GGA-PBEsol predicts that monoclinic Sn4Pb3GeSe2Te6 (Pm) has a density of 7.189 g cm⁻³, a mean distance to the closest neighbouring atom of 2.993 Å, a unit cell dimension a of 7.694 Å, a lattice parameter b of 4.389 Å, a c of 14.56 Å and a cell angle beta (conventional cell) of 100.4 degrees. r2SCAN+D3(BJ) gives trigonal ordered Ta0.25Nb0.75Se2 (P-3m1) a density of 6.881 g cm⁻³, a mean distance to the closest neighbouring atom of 2.593 Å, a unit cell dimension a of 6.969 Å, a c of 6.262 Å, a mean interatomic distance between tantalum and its 6 nearest neighbouring atoms of 2.587 Å and a mean interatomic distance between niobium and its 6 nearest neighbouring atoms of 2.600 Å.